First-principles data

(110)-oriented AuAgIn surface in I4mm, tetragonal, 7.6 Å film by MVS → work function Φ 4.41 eV
δ-Pd₂Al₃, aluminum-site hafnium (Hf_Al) (6-fold site), 1 in 27 by r²SCAN → lattice parameter along the a axis 4.245 Å, lattice parameter c 5.163 Å, average bond length at the dopant site (6 nearest neighbors) 2.652 Å, lattice volume change on a per-atom basis 1.320 %
(001)-oriented Sc₂InN surface in Cmcm, orthorhombic, 11.2 Å film by MS1 (remark: doubtful: it includes the strain energy of another functional's geometry) → specific surface energy 1.04 J/m2
(110)-oriented Mo₂RhNi surface in Pmmm, orthorhombic, 8.8 Å film by r²SCAN → N(E) within ~0.2 eV of EF 0.942 states/eV per atom
ramsdellite TiO2 in Pnma, (100) surface, 9.4 Å film by MACE-MPA-0 (machine-learned potential) → specific surface energy 0.33 J/m2 [measured: TiO2 (rutile, P42/mnm): mean surface energy = 2.2 J/m² (calorimetry)]
Sc₄AuZnGa₂ in R-3m, rhombohedral, zinc-site cadmium (Cd_Zn), 1 in 4 by PBEsol → substitution energy E_sub 0.23 eV
antifluorite magnesium silicide, silicon-site sulfur (S_Si), 1 in 16 by PBEsol (remark: doubtful) → substitution energy E_sub -1.30 eV
(100)-oriented BaNi₃Ga₂ surface in P-1, triclinic, 8.2 Å film by SOGGA → work function Φ 2.88 eV